First-principles data

P4S6Br6 in R3; r2SCAN+D4; mass density 2.57 g cm⁻³; energy relative to competing phases 16 meV atom⁻¹
rhombohedral Bi2GeTe4 in R-3m; r2SCAN+rVV10; mass density 7.31 g cm⁻³; energy of cohesion 2.93 eV per atom [measured: density = 7.54 g/cm³ (hexagonal, experimental density)]
trigonal YAgCd2Te4 in P3m1; r2SCAN+rVV10; mass density 5.87 g cm⁻³; energy of cohesion 3.30 eV per atom
Zr3Ge2Sb4 in P4/nmm, no spin; r²SCAN; mass density 7.47 g cm⁻³; energy of cohesion 4.48 eV per atom; electronic density of states at the Fermi level N(EF) 0.35 per eV per atom
tetragonal Cs2BaSnTe4 in I-42m; r2SCAN+rVV10; mass density 5.04 g cm⁻³; energy relative to competing phases 29 meV atom⁻¹; energy of cohesion 3.32 eV per atom
half-Heusler ZrIrSb; GGA-PBE; mass density 10.47 g cm⁻³; energy relative to competing phases -273 meV atom⁻¹; energy of cohesion 6.36 eV per atom
monoclinic BeB3O5F in P2_1; r²SCAN; mass density 2.93 g cm⁻³; energy of cohesion 6.47 eV per atom
Na4RhO4 in I4/m; r²SCAN; mass density 3.63 g cm⁻³; energy of cohesion 3.72 eV per atom
cubic CsTaF6 in Fm-3m; r²SCAN; mass density 2.97 g cm⁻³; energy relative to competing phases 34 meV atom⁻¹; energy of cohesion 5.24 eV per atom
monoclinic KSb2 in C2/m; r²SCAN; mass density 4.32 g cm⁻³; energy relative to competing phases -15 meV atom⁻¹; energy of cohesion 2.38 eV per atom
RbEuS2 in R-3m; r2SCAN+rVV10; mass density 4.39 g cm⁻³; energy of cohesion 4.20 eV per atom; electronic density of states at the Fermi level N(EF) 0.66 per eV per atom
rhombohedral ScV4C5 in R-3m; r²SCAN; mass density 5.41 g cm⁻³; energy relative to competing phases 79 meV atom⁻¹; energy of cohesion 6.62 eV per atom; electronic density of states at the Fermi level N(EF) 0.42 per eV per atom
La3Zn11 in Immm; GGA-PBE; mass density 6.81 g cm⁻³; energy relative to competing phases 8 meV atom⁻¹; energy of cohesion 2.11 eV per atom; electronic density of states at the Fermi level N(EF) 0.57 per eV per atom
orthorhombic NiFeCrO4 in Imma; r2SCAN+U; mass density 5.33 g cm⁻³
monoclinic PdTiCl6 in C2, no spin; r2SCAN+U+rVV10; mass density 3.16 g cm⁻³
orthorhombic TiW3Ni2B4 in Pmm2; r²SCAN; mass density 12.35 g cm⁻³; energy relative to competing phases 11 meV atom⁻¹; energy of cohesion 6.84 eV per atom; electronic density of states at the Fermi level N(EF) 0.31 per eV per atom
monoclinic KV2O5 in Cc; r²SCAN; mass density 2.91 g cm⁻³; energy relative to competing phases 41 meV atom⁻¹; energy of cohesion 5.60 eV per atom
SnF3 in Pm-3m, no spin; r²SCAN; mass density 3.76 g cm⁻³; energy of cohesion 3.91 eV per atom; electronic density of states at the Fermi level N(EF) 0.164 per eV per atom
orthorhombic MnCr3O6 in Ibca; r²SCAN; mass density 5.07 g cm⁻³; energy relative to competing phases 49 meV atom⁻¹; energy of cohesion 5.38 eV per atom
monoclinic LiV4O5 in Pm; r2SCAN+U; mass density 5.05 g cm⁻³; electronic density of states at the Fermi level N(EF) 0.241 per eV per atom
tetragonal LaEuO2I2 in P4mm; r²SCAN; mass density 5.96 g cm⁻³; energy relative to competing phases 13 meV atom⁻¹; energy of cohesion 5.15 eV per atom; electronic density of states at the Fermi level N(EF) 0.55 per eV per atom
PtSnSe in Pca21; r²SCAN; mass density 10.35 g cm⁻³; energy relative to competing phases -115 meV atom⁻¹; energy of cohesion 4.46 eV per atom
DyIr2BeSi in P4/nmm; GGA-PBE; mass density 12.32 g cm⁻³; energy relative to competing phases -27 meV atom⁻¹; electronic density of states at the Fermi level N(EF) 0.42 per eV per atom
trigonal K2SO4 in P-3m1; GGA-PBE; mass density 2.42 g cm⁻³; energy relative to competing phases 19 meV atom⁻¹; energy of cohesion 4.32 eV per atom [measured: K2SO4 (orthorhombic, Pnma): density = 2662 kg/m³ (298 K)]
orthorhombic FeS in Pnma; r²SCAN; mass density 3.79 g cm⁻³; energy of cohesion 4.31 eV per atom; electronic density of states at the Fermi level N(EF) 0.508 per eV per atom [measured: FeS (phase not stated): density = 4740 kg/m³ (293 K), cohesive energy = 792 kJ/mol (heats of formation)]
monoclinic Pb2GaOsO6 in C2/m; r²SCAN; mass density 10.46 g cm⁻³; energy relative to competing phases 89 meV atom⁻¹; energy of cohesion 4.73 eV per atom
orthorhombic CaBeF4 in Fmm2; GGA-PBE; mass density 2.79 g cm⁻³; energy relative to competing phases 21 meV atom⁻¹; energy of cohesion 5.31 eV per atom
K3NaFe2O8 in P-3m1; r2SCAN+U; mass density 2.92 g cm⁻³; energy relative to competing phases 87 meV atom⁻¹
MnBe2B2 in I4/mmm; r²SCAN; mass density 4.00 g cm⁻³; energy of cohesion 4.80 eV per atom; electronic density of states at the Fermi level N(EF) 0.139 per eV per atom
rhombohedral Ce2RuAl3 in R-3m; GGA-PBE; mass density 6.55 g cm⁻³; energy relative to competing phases 47 meV atom⁻¹; energy of cohesion 4.79 eV per atom; electronic density of states at the Fermi level N(EF) 1.64 per eV per atom
rhombohedral Bi2MnTe4 in R-3m; r²SCAN; mass density 7.03 g cm⁻³; energy relative to competing phases 18 meV atom⁻¹; energy of cohesion 2.75 eV per atom
MnFeO3 in Cc; r2SCAN+U; mass density 5.17 g cm⁻³; energy relative to competing phases 33 meV atom⁻¹ [measured: MnFeO3 (bixbyite, Ia-3): density = 5.032 g/cm³ (X-ray)]